tetragonal SrTiO3 (I4/mcm), Re on Ti's site, charge +2, spin 1/2, about C1 symmetry, nucleus: Ti with 6 O at 1.89 to 2.01 Å, 3.95 Å from the atom with the most spin by r2SCAN on HSE06 geometries (remark: not checked against measurements; some of the distortion may be the host's own) → ⁴⁷Ti quadrupolar coupling constant 9.19 MHz
rutile titanium dioxide (#136), Ti-site Tc, charge -2, spin 3/2, about Cs symmetry, nucleus: Ti with 6 O at 1.87 to 2.02 Å, 3.56 Å from the atom with the most spin by r2SCAN on HSE06 geometries (remark: not checked against measurements; this charge is never the stable one) → ⁴⁷Ti quadrupolar coupling constant 24.9 MHz
zircon-type hafnium silicate, Hf-site Ti paired with Si-site P, charge -1, spin 1, about Cs symmetry, nucleus: Ti with 7 O at 2.13 to 2.46 Å, part of the defect and with the most spin by DD-PBE0 on HSE06 geometries (remark: not checked against measurements; the sign means little, as η is near 1) → ⁴⁷Ti quadrupolar coupling constant -49.6 MHz
monoclinic HfO2 (P21/c), Sn on Hf's site next to Ti on Hf's site, charge +1, spin 1/2, about C1 symmetry, nucleus: Ti with 7 O at 1.89 to 2.24 Å, part of the defect, 2.06 Å from the atom with the most spin by PBEsol on HSE06 geometries (remark: not checked against measurements) → ⁴⁷Ti quadrupolar coupling constant 11.0 MHz
4H-silicon carbide, Si-site Ti paired with C-site P, 4H polytype, charge 0, spin 1/2, on the quasi-cubic site of C and the quasi-cubic site of Si, about Cs symmetry, nucleus: Ti with 4 C at 1.97 to 2.40 Å, 1 P at 2.36 Å and 1 Si at 2.63 Å, part of the defect and with the most spin by HSE06 (remark: not checked against measurements; not fully relaxed) → ⁴⁷Ti quadrupolar coupling constant -21.7 MHz, nuclear quadrupole coupling asymmetry η 0.83